| formula | symmetry | system | theory | remark | formation enthalpy [eV/atom] | expt. |
|---|---|---|---|---|---|---|
| ordered PdSi0.25Ge0.75 | Pm, No. 6 | - | DFT (r2SCAN) | doubtful: it includes the strain energy of another functional's geometry | -0.44 | - |
| Al8C3SiGe2 | Cm | - | DFT-PBE | - | 0.12 | - |
| HfPtS2Se2 | Pm, No. 6 | sheet, 1-layer | rev-vdW-DF2 | - | -0.84 | - |
| Sn2SiGeSe2S6 | - | sheet | DFT-PBE | - | -0.31 | - |
| SiSe2 | I-42d, No. 122 | - | DFT-PBEsol | - | -0.40 | SiSe2 (phase not stated): formation enthalpy = -177.6 kJ/mol, or -0.6136 eV/atom (single crystal, 298.15 K, fluorine combustion calorimetry) |
| SrAg2 | Imma | - | AM05 | doubtful: it includes the strain energy of another functional's geometry | -0.27 | - |
| ordered Sn1.5Ge1.5C | R3m, No. 160 | - | PET-MAD-S 1.6 (machine-learned potential) | - | 0.69 | - |
| InGa2Al3PN5 | Cm, No. 8 | - | PET-MAD-S 1.6 (machine-learned potential) | - | -0.75 | - |
| CrGeTe2 | Pnnm, No. 58 | - | vdW-DF-cx | doubtful: it includes the strain energy of another functional's geometry | 0.03 | - |
| HfTaNbC3 | Imm2 | - | RPBE | doubtful: it includes the strain energy of another functional's geometry | -0.75 | - |
| Na2CdCl4 | Pbam, No. 55 | - | PW91 | doubtful: it includes the strain energy of another functional's geometry | -1.55 | - |
| SrCa3Pd4In2 | P1, No. 1 | - | SevenNet-0 (machine-learned potential) | - | -0.70 | - |
| Li2FeNiO4 | I-4m2, No. 119 | - | PW91 | doubtful: it includes the strain energy of another functional's geometry | -1.47 | - |
| chalcopyrite AgGaSe2 | I-42d, No. 122 | - | rSCAN | doubtful: it includes the strain energy of another functional's geometry | -0.53 | formation enthalpy = -239.4 kJ/mol, or -0.6203 eV/atom (298 K, EMF) |
| Bi2O3 | R-3c | - | DFT (r2SCAN) | doubtful: it includes the strain energy of another functional's geometry | -1.31 | Bi2O3 (monoclinic, P21/c): formation enthalpy = -574 kJ/mol (298 K) |
| α-GeSe | Pnma | - | PET-MAD-S 1.6 (machine-learned potential) | doubtful: it includes the strain energy of another functional's geometry | -0.18 | formation enthalpy = -50.3 kJ/mol, or -0.261 eV/atom (298.15 K, fluorine combustion calorimetry) |